First-principles data

[transition-state theory on HSE06-D3(BJ)//r2SCAN+rVV10] Si(100)-(2×1), with one F on each dimer atom, etch step (*Ge)2(*GeF)SiF + HF(g) → (*Ge)(*GeF)SiF2 + *GeH (HF breaking the Si-Ge back bond; Ge in place of three of the site's Si neighbours), 1.18 nm² cell (remark: r2SCAN+rVV10 missed its lab check on barriers): log10 of the reaction rate per free site in s⁻¹ from the gas phase at 1 Torr and 25 °C = -17.8, log10 of the reaction rate per free site in s⁻¹ from the gas phase at 1 Torr and 250 °C = -9.0, log10 of the reaction rate per free site in s⁻¹ from the gas phase at 1 Torr and 600 °C = -4.2, log base 10 of the per-second reaction rate constant of the adsorbed species at 25 °C = -13.3, log base 10 of the per-second reaction rate constant of the adsorbed species at 250 °C = -2.6, log base 10 of the per-second reaction rate constant of the adsorbed species at 600 °C = 3.1
[HSE06 ΔSCF on r2SCAN+rVV10 geometries] α-cristobalite SiO2 (101) with silanol number αOH = 4.9 nm⁻² (single silanols), C atom (in C10H25HfN2O; bonded to O and 3 C) of the adsorbed product of the step O-Hf(NEtMe)3* + tBuOH → O-Hf(NEtMe)2(OtBu)* + HNEtMe (earlier: Hf(NEtMe)4 binds at O-H and loses NEtMe as HNEtMe), coverage 0.61 per nm² (remark: its lab check passed, but had no case like this; the product may have lower forms): C 1s core ionization energy (relative to the vacuum level of the surface with no adsorbate, calibrated using one experimental peak) = 291.86 eV
[HSE06 on r2SCAN geometries] low-density non-crystalline InGaZnO4 (mass density 4.75 g/cm³), O atom (bonded to 1 In and 3 Zn; 3.53 Å from the defect) at an O vacancy holding one H (charge +1; as H on metal; the missing O was bonded to 2 In, 1 Ga and 1 Zn; nearest metals Zn at 2.1 Å, Ga at 2.2 Å, In at 2.6 Å, In at 2.7 Å and Ga at 3.3 Å) (remark: such values missed their lab check; a learned potential made the glass): ¹⁷O quadrupolar coupling constant C_Q = -1.69 MHz
[optB88-vdW on rev-vdW-DF2 geometries] bare Cu(100), ordered monolayer of the phosphonic acid C6H7O3P (R-PO(OH)2 → RPO3H* + ½ H2, R = phenyl), 4.51 molecules per nm², 2 per cell (remark: not checked against measurements): reaction energy per molecule relative to the uncoated surface and gas-phase molecules (negative = favorable) = -2.24 eV
[r2SCAN+rVV10] bare W(110) slab, reaction Hf(NMe2)4 → C8H23HfN4* + H* (by C-H scission; Hf(NMe2)4 = tetrakis(dimethylamido)hafnium) at a full inhibitor layer of 2,2,6,6-tetramethyl-3,5-heptanedione (enol) (bound by Hthd → C11H19O2* + ½ H2; 1.3 per nm²), 1.48 nm² cell: C–H distance of the forming or breaking bond in the activated complex = 1.83 Å, H–W distance of the forming or breaking bond in the activated complex = 1.87 Å, C–W distance of the forming or breaking bond in the activated complex = 2.92 Å
[rev-vdW-DF2//r2SCAN+rVV10] (100) surface of HfF4, reaction Hf* + 4 F* + H(Me2amd)(g) → Hf vacancy + HfF3(Me2amd)(g) + HF(g) (Me2amd = N,N'-dimethylacetamidinate) at a top Hf atom (originally bonded to 6 F), 1.52 nm² cell (remark: r2SCAN+rVV10 missed its lab check on which materials etch): overall reaction energy, normalized per atom removed = 2.93 eV
[rev-vdW-DF2] Ru(EtCp)2 adsorbed on Ru(0001) precovered with 5.0 H per nm², 1.59 nm² cell (remark: the search may have missed a lower arrangement of the layer): net Bader charge of the adsorbate = 0.05 e, ΔΦ_ads = -1.31 eV, maximum harmonic vibrational wavenumber of the adsorbate = 3148 1/cm
[r2SCAN with semicore states] amorphous In-Ga-Zn-O (In:Ga:Zn = 1:1:2), O atom (bonded to 1 In, 2 Ga and 1 Zn at 1.88 to 2.11 Å), defect-free, quenched sample 4 (remark: such values missed their lab check; a learned potential made the glass): ¹⁷O quadrupolar coupling constant C_Q = 3.21 MHz
[transition-state theory on r2SCAN+rVV10] clean (100) surface of TiN, reaction MoCl5 → MoCl4* + Cl* at a full inhibitor layer of thiophene (bound by thiophene → C4H3S* + ½ H2; 3.9 per nm²), 1.78 nm² cell, gas at 10 Pa (remark: not checked against measurements; no saddle was found; the products lie above the transition state; with estimated vibrations): log10 of the gross forward rate per site in s⁻¹ at 400 °C, not corrected for the reverse reaction = 4.1
[r2SCAN+rVV10] bare Mo(110) slab, reaction HfCp(OMe)3 → C8H13HfO3* + H* (by C-H scission; HfCp(OMe)3 = (cyclopentadienyl)trimethoxohafnium), 1.12 nm² cell: Bader net atomic charge of the reacting C at the saddle point = -0.47 e, Bader net atomic charge of the reacting H at the saddle point = -0.13 e
[PBEsol on rescaled r2SCAN geometries] cubic Ir [Fm-3m, no. 225], C–vacancy complex, vacancies in equilibrium, under 1 bar each of CH4 and H2, if no compound forms (remark: not checked against measurements): log10 of the equilibrium concentration of dissolved C in atoms per host atom at 100 °C = -52.4, log10 of the equilibrium concentration of dissolved C in atoms per host atom at 400 °C = -26.4, log10 of the equilibrium concentration of dissolved C in atoms per host atom at 800 °C = -14.1
[transition-state theory on HSE06-D3(BJ)//r2SCAN+rVV10] amorphous HfO2 with 6.7×10¹⁴ OH/cm², reaction Hf(NMe2)4 → HfC8H24N4(H)* (in which the surface's O-H bond parts, with what it took from the surface in brackets; Hf(NMe2)4 = tetrakis(dimethylamido)hafnium) at a full inhibitor layer of (dimethylamino)trimethylsilane (bound by SiMe3(NMe2) + H* → SiC3H9* + C2H7N; 2.5 per nm²), less one molecule per cell,, 1.19 nm² cell, gas at 10 Pa (remark: not checked against measurements; from a constrained structure, not a true saddle; one patch of a glass that a learned potential made; with estimated vibrations): log10[k(250 °C)/s⁻¹] for the adsorbed precursor state reacting = 7.1
[optB88-vdW//r2SCAN+rVV10] amorphous Al2O3 with 7.2 OH per nm², reaction MoCl5 → MoCl4* + Cl* at a full inhibitor layer of hexafluoroacetylacetone (enol) (bound by Hhfac + OH* → C5HO2F6* + H2O; 2.7 per nm²), 1.11 nm² cell (remark: not checked against measurements; a product has no bond to the surface, and might desorb; a surface atom is drawn up, over an unknown barrier; one patch of a glass that a learned potential made; other bonds change too; the slab has a lower form): ΔE_rxn (separated reactants → adsorbed products) = -0.19 eV
[harmonic transition-state theory on RPBE//rev-vdW-DF2] the reaction CH2NH* → CH2* + NH* on Si-terminated PtSi(011) (axes b < a < c) (remark: the surface itself rearranges): log10 of the site-normalized backward rate constant in s⁻¹ at unit coverages, 300 °C = 7.3
[B3LYP-D4/C-PCM] the first transition state in the aqueous cleavage of the Si-H bond of Si(OSiH3)(SiH3)(OH)-H (a cluster model of silicon with oxygen) by OH⁻, 3 further explicit waters, etchant at 1 mol/L, associative path; at this point: Si-O forms and 2 H transfers: Si–H(leaving group) distance = 1.482 Å, magnitude of the imaginary vibrational frequency = 583 1/cm, r(Si–O, forming) = 2.958 Å, entering group–reaction centre–leaving group angle = 73 deg
[HSE06] 4H-SiC [P63mc], interstitial F next to interstitial O, 4H polytype, charge 0, spin 1/2, about Cs symmetry, nucleus: Si with 1 O at 1.75 Å, 1 F at 1.80 Å and 3 C at 1.89 Å, 2.72 Å from the atom with the most spin (remark: this charge is never the stable one): spin density integrated over the atom's Voronoi cell = 0.018 electrons, l = 0 projected spin population in the atom's PAW sphere = 0.005 electrons, l = 1 component of the spin population in the atom's PAW sphere = 0.011 electrons, integrated d spin density inside the atomic PAW sphere = 0.004 electrons